Calculated properties

bixbyite In2O3, Al(In) center, charge +1, spin 1/2, on the In site with 6 O at a mean 2.19 Å, about C2 symmetry, nucleus: In with 6 O at 2.12 to 2.24 Å, 5.1 Å from the atom with the most spin, mean of 2 alike; DD-PBE0 on HSE06 geometries (remark: the isotropic part lacks core polarization); ¹¹⁵In isotropic hyperfine constant: -8.08 MHz; axial hyperfine parameter b for indium-115 (with A∥ = a + 2b): 0.39 MHz